When a Ga atom (bonded to 4 O; 3.74 Å from the defect) at an O vacancy (charge 0; the missing O was bonded to 3 Ga; nearest metals Ga at 1.4 Å, Ga at 1.7 Å, Ga at 2.1 Å, Ga at 3.1 Å and Ga at 3.6 Å) in amorphous In-Ga mixed oxide with a molar In-to-Ga ratio of 1:5 is calculated with r2SCAN (remark: not checked against measurements; a learned potential made the glass; with the core hole its sign may differ), the initial-state Ga 1s core-level binding energy shift relative to the Ga average in the defect-free film is -0.16 eV and the Ga 1s binding energy shift in the initial-state approximation, relative to the same atom without the defect is 0.09 eV.